indium palladium telluride InPd6Te (P4/mmm)
functional: PET-OMat-S (machine-learned potential)
B_0: 138 GPa

C18H14O2Se2 (P-1), -1.5% biaxial strain in the (001) plane
functional: r²SCAN+D3(BJ)
cell volume per atom: 10.5 A^3/atom

rock-salt YN, ε_biax = -0.5% in the (111) plane
functional: GW (G0W0@r²SCAN)
calculated band gap: 0.78 eV
experiment: unstrained YN (Fm-3m): band gap 1.5 eV

sodium lanthanum titanium oxide NaLaTi2O6 (P4/mmm)
functional: MACE-MPA-0 (machine-learned potential)
Voigt–Reuss–Hill shear modulus: 95.52 GPa
modulus of elasticity (Hill average): 245.3 GPa
elastic stiffness c11: 330.8 GPa
elastic stiffness c12: 100.6 GPa
elastic stiffness c13: 130.3 GPa
elastic stiffness c33: 319.3 GPa

Y2FeO4 (I4/mmm)
functional: r²SCAN
N(E) within ~0.2 eV of E_F: 0.240 states/eV per atom
spin polarisation in the vicinity of the Fermi level: -53.02 %
largest on-site spin moment: 3.088 μB

rubidium strontium tin selenide Rb2SrSn2Se4 (C2/m)
functional: MACE-MPA-0 (machine-learned potential)
remark: without LO-TO splitting
highest-frequency Γ mode without LO–TO splitting: 194 cm⁻¹

C5H3I2N (Fmm2), +1.5% strain applied along the [100] axis
functional: HSE06+D3
calculated lowest direct band-gap energy E_dir: 4.545 eV
E(ε) − E(0): 0.029 meV atom⁻¹
uniaxial stress (tension positive): 0.157 GPa

intermetallic YAg2Ga2 (I4/mmm)
functional: SCAN+rVV10
N(E) within ~0.2 eV of E_F: 0.488 states/eV per atom

lithium boride LiB (P6_3/mmc)
functional: r²SCAN
remark: doubtful
Fermi velocity averaged over the Fermi surface: 5.269 10⁵ m/s

C3H6N8 (P-1), at 0.5 GPa
functional: PET-OMAD-S+D3(BJ) (machine-learned potential)
lowest optical-branch frequency at the BZ center (negative for an imaginary mode): 65.72 cm⁻¹

strontium calcium ruthenium oxide Sr2CaRuO6 (I4/m), ε_biax = -2.4% in the (001) plane
functional: HSE12s
net magnetization: 0.20 μB per atom

Cs2SiS3 (C2/m), +2% strain applied along the [100] axis
functional: r²SCAN
cell volume per atom: 34.1 A^3/atom